Simulation summary

We ran r2SCAN meta-GGA on orthorhombic Cs2Mg2Zn6As5P [Fmm2, #42] and found that its volume is 23.8 Å³ per atom.

When ZrCuGa [Pnma] is calculated with MACE-MPA-0 (machine-learned potential), the volume is 16.7 Å³ per atom.

We ran MACE-MPA-0 (machine-learned potential) on Cs2ThH2S4 [P-1] and found that its volume is 29.7 Å³ per atom.

When tetragonal TaNb3Mn2Ru6 [I4mm, #107] is calculated with r2SCAN meta-GGA, the volume is 15.3 Å³ per atom.

When orthorhombic Nb5WPtAl [Pmm2, #25] is calculated with BEEF-vdW, the volume is 17.2 Å³ per atom.

When triclinic PtCoGa [P-1, #2] is calculated with r2SCAN meta-GGA, the volume is 13.7 Å³ per atom.

When IrNiCu2 [P4mm] is calculated with r2SCAN meta-GGA, the volume is 12.0 Å³ per atom.

We ran PET-MAD-S 1.6 (machine-learned potential) on tetragonal Ta4NbMo [P4/mmm, #123] and found that its volume is 17.7 Å³ per atom.

When Sc6RuGe2 [P-62m] is calculated with DFT (PBEsol), the volume is 19.8 Å³ per atom.

When hexagonal Ni6TiSi4 [P-6m2, #187] is calculated with MACE-MPA-0 (machine-learned potential), the volume is 12.0 Å³ per atom.

When normal spinel Mg2SnO4 is calculated with DFT (PBEsol), the volume is 11.3 Å³ per atom.

When orthorhombic Ru2Sn3Pb [Fmm2, #42] is calculated with SevenNet-l3i5 (machine-learned potential), the volume is 20.9 Å³ per atom.

When trigonal NbFe3Ga2 [P-3m1, #164] is calculated with DFT (PBEsol), the volume is 12.2 Å³ per atom.

When tetragonal Ti2TaFe [I4/mmm, #139] is calculated with r2SCAN meta-GGA, the volume is 15.5 Å³ per atom.

We ran PET-OMat-S (machine-learned potential) on trigonal Mn2Ga2Ge [P-3m1, #164] and found that its volume is 15.3 Å³ per atom.

We ran r2SCAN meta-GGA on In6TeSe3S4 [P1] and found that its volume is 24.7 Å³ per atom.